Computed values

At the r²SCAN+U level, Bi$_2$FeO$_8$Pd$_3$ (P-1) (remark: without LO-TO splitting) shows a highest optical phonon frequency at Γ of 636 cm⁻¹.

At the DFT-r2SCAN level, Cr$_5$MgSe$_8$ (F-43m) (remark: without LO-TO splitting) shows a highest optical phonon frequency at Γ of 296 cm⁻¹.

At the DFT-r2SCAN level, Ba$_2$Cu$_2$O$_{10}$PtSrY$_2$ (C2/m) (remark: without LO-TO splitting) shows a highest optical phonon frequency at Γ of 642 cm⁻¹.

At the r²SCAN+rVV10 level, C$_2$H$_{10}$As$_2$N$_2$O$_4$ (C2/c) (remark: without LO-TO splitting) shows a highest optical phonon frequency at Γ of 3110 cm⁻¹.

At the r²SCAN+U+rVV10 level, CoC$_2$O$_4$·2H$_2$O (C2/c) (remark: without LO-TO splitting) shows a highest optical phonon frequency at Γ of 3488 cm⁻¹.

At the DFT-r2SCAN level, NaAg2RhF6 (R-3) (remark: has imaginary modes; without LO-TO splitting) shows a highest optical phonon frequency at Γ of 535 cm⁻¹.

According to r²SCAN+rVV10, C10H12FeN6O2PdS4 (P-1) (remark: without LO-TO splitting) has a highest optical phonon frequency at Γ of 3184 cm⁻¹.

At the DFT-r2SCAN level, Ca10Si3O12(SO4)3F2 (P-6) (remark: has imaginary modes; without LO-TO splitting) shows a highest optical phonon frequency at Γ of 1191 cm⁻¹.